At the HSE06 hybrid DFT level, Mg2GdAg intermetallic (space group I4/mmm, tetragonal) (at 4.5 gigapascals) shows a net magnetic moment of 0.00 μB per atom.

According to DFT (PBEsol), Fe2Rh3Pt2Ni intermetallic (space group Amm2, orthorhombic) has a net magnetic moment of 0.74 μB per atom.

According to HSE06 hybrid DFT, Co4AgAl5 intermetallic (space group P4/mmm, tetragonal) has a net magnetic moment of 0.32 μB per atom.

According to HSE03, L10 PtMn (ε_biax = +2% in the (100) plane) has a net magnetic moment of 0.00 μB per atom.

At the AM05 level, PbMnWO6 (lead manganese tungsten oxide) (space group P312, trigonal) (AFM ↑↑↓↓) shows a net magnetic moment of 0.00 μB per atom.

According to TPSS, WCo3 (space group Pm-3n) has a net magnetic moment of 0.67 μB per atom.

According to SCAN, Pt3Ni intermetallic (space group P6_3/mmc, hexagonal) (at 8 gigapascals) has a net magnetic moment of 0.33 μB per atom.

At the r2SCAN meta-GGA level, Fe2PtPdNi2 intermetallic (space group P4/mmm, tetragonal) shows a net magnetic moment of 1.39 μB per atom.

According to N12, Li2GaMnSe4 (lithium gallium manganese selenide) (space group P2/m, monoclinic) (magnetic ordering: ferromagnetic) has a net magnetic moment of 0.43 μB per atom.

At the DFT-LDA level, TaMn2Ga intermetallic (space group P4/mmm, tetragonal) (ε_biax = +1.2% in the (001) plane) shows a net magnetic moment of 0.45 μB per atom.

According to HSE06 hybrid DFT, Sc3Hf2TaCo6 intermetallic (space group Cmmm, orthorhombic) has a net magnetic moment of 0.35 μB per atom.

According to SOGGA11, Sr2Mn3Bi2O2 (strontium manganese bismuth oxide) (space group I4/mmm, tetragonal) (magnetic ordering: ferromagnetic) has a net magnetic moment of 0.93 μB per atom.

At the HSE06 hybrid DFT level, manganese aluminum (MnAl) (space group Pm-3m, cubic) shows a net magnetic moment of 1.65 μB per atom.

At the r2SCAN meta-GGA level, CaCu2Zn3O6 (calcium copper zinc oxide) (space group P31m, trigonal) shows a net magnetic moment of 0.17 μB per atom.

At the TM level, Ti3GeO (space group Pm-3m, cubic) shows a net magnetic moment of 0.45 μB per atom.

According to DFT-LDA, Ba3V2O6 (barium vanadium oxide) (space group I4/mmm, tetragonal) has a net magnetic moment of 0.29 μB per atom.

According to LDA (VWN), ScNbMnFe intermetallic (space group P4_2/mmc, tetragonal) (ε_biax = +4.5% in the (001) plane) has a net magnetic moment of 0.12 μB per atom.

At the r2SCAN meta-GGA level, Gd3O2F4 (space group I4/mmm) shows a net magnetic moment of 2.41 μB per atom.

According to optPBE-vdW, Ta2Cr3Fe intermetallic (space group R-3m, rhombohedral) has a net magnetic moment of 0.18 μB per atom.

As measured, unstrained UGe2 (Cmmm) has a saturation moment per atom of 0.467 μB. At the PBEsol+SOC level, uranium digermanide (UGe2) (space group Cmmm, orthorhombic) (ε_biax = +4.5% in the (100) plane) shows a net magnetic moment of 0.54 μB per atom.

According to DFT (PBEsol), PbPr2Sc2O7 (lead praseodymium scandium oxide) (space group I4/mmm, tetragonal) (at 2 gigapascals) has a net magnetic moment of 0.33 μB per atom.

According to MS-B86bl, AgAu2Fe4 intermetallic (space group Cmmm, orthorhombic) has a net magnetic moment of 1.57 μB per atom.

At the PBEsol+SOC level, NiRhPdGa intermetallic (space group F-43m, cubic) shows a net magnetic moment of 0.19 μB per atom.

According to r2SCAN+rVV10, Zr2Mo2CrC5 (zirconium molybdenum chromium carbide) (space group R3m, rhombohedral) (+2% strain applied along the [0001] axis) has a net magnetic moment of 0.21 μB per atom.

According to r2SCAN meta-GGA, UAu2 intermetallic (space group Cmmm, orthorhombic) (ε_biax = +2% in the (001) plane) has a net magnetic moment of 0.00 μB per atom.

At the rSCAN level, Co3Ni intermetallic (space group P-6m2, hexagonal) (+1% biaxial strain parallel to (0001), zero out-of-plane strain) shows a net magnetic moment of 1.48 μB per atom.

At the DFT-LDA level, RbIrF6 (space group R-3m) shows a net magnetic moment of 0.25 μB per atom.

According to r2SCAN+rVV10, Fe3PbTe2 (iron lead telluride) (space group P6_3/mmc, hexagonal) has a net magnetic moment of 1.37 μB per atom.

At the r2SCAN meta-GGA level, Ir12Co2Ni intermetallic (space group I4/m, tetragonal) shows a net magnetic moment of 0.41 μB per atom.

At the r2SCAN meta-GGA level, Ba5V5O14 (space group P-3m1) (at 4 GPa) shows a net magnetic moment of 0.29 μB per atom.

At the HSE06 hybrid DFT level, Cu13Co2 intermetallic (space group C2/m, monoclinic) shows a net magnetic moment of 0.26 μB per atom.

At the WC level, Rh2Co3 intermetallic (space group I4/mmm, tetragonal) (at 6 gigapascals) shows a net magnetic moment of 1.07 μB per atom.